DFT results

| Formula | Symmetry | System | Theory | Remark | Result | lab value |
|---|---|---|---|---|---|---|
| Sc2SeTe2 | - | sheet | DFT-HSE06 | - | theoretical minimum direct energy gap 1.982 eV | - |
| Se1 Te1 W1 | - | sheet, +1.5% biaxial strain in its plane | DFT-HSE06 | - | theoretical minimum direct energy gap 1.590 eV | - |
| orthorhombic Cu1 Ga1 Se1 Te1 | #24 | - | DFT-PBE | doubtful: it includes the strain energy of another functional's geometry | enthalpy of formation -0.4 eV/atom | - |
| Li3AgAuH5 | Imm2 | - | PBE+D3(BJ) | - | conduction-band effective mass 0.41 m₀ | - |
| monoclinic Hf1 Nb1 | #11 | - | DFT-PBEsol | - | D_calc 11.59 g/cc; mean NN distance 2.833 Å; a-axis lattice constant 2.991 Å; unit-cell parameter b 4.637 Å; c 5.747 Å; interaxial angle β in the conventional cell 102.7 deg | - |
| GeSiO4 | P-421m | +2.4% biaxial strain in the (100) plane, other dimensions held | DFT-PBEsol | - | conduction-band effective mass 0.29 m₀ | - |
| monoclinic ordered Sn0.5GeSi1.5N4 | #6 | - | PBE+D3(BJ) | - | theoretical band gap 2.6 eV | - |
| orthorhombic C1 Hf1 Si1 Ti1 | #31 | - | SCAN | - | N(E) within ~0.2 eV of EF 0.425 states/eV per atom | - |
| rhombohedral indium metal | #166 | - | MACE-MPA-0 (machine-learned potential) | without LO-TO splitting | maximum zone-center phonon frequency (no LO-TO splitting) 79 cm⁻¹ | - |
| orthorhombic O4 Sb1 Ta1 | #65 | - | MACE-MPA-0 (machine-learned potential) | - | K0 151 GPa | - |
| rhombohedral Al1 Li2 Sb1 Zn2 | #160 | +1% uniaxial strain along [0001] | DFT (LDA) | - | N(E) within ~0.2 eV of EF 0.272 states/eV per atom; E_strain 0.340 meV per atom; σ_uniaxial (tensile > 0) 0.859 GPa | - |
| trigonal ordered In0.5Ga0.25Al0.25N | #156 | - | DFT-PBEsol | - | enthalpy of formation -0.5 eV/atom | - |
| cubic Laves phase SrPd2 | - | - | DFT-PBEsol | - | lowest zone-centre optic mode frequency (negative when imaginary) 82.72 cm⁻¹ | - |
| tetragonal ordered Ga0.8Al0.2P | #119 | - | DFT-PBEsol | doubtful | conduction-band effective mass 0.36 m₀ | - |
| NaLiTa2O6 | Cmmm | - | HSE06@PBE | - | theoretical band gap 4.1 eV | - |
| monoclinic hafnium(IV) silicate | #3 | - | RPBE | - | theoretical band gap 4.9 eV | HfSiO4 (amorphous): band gap = 6.0 eV |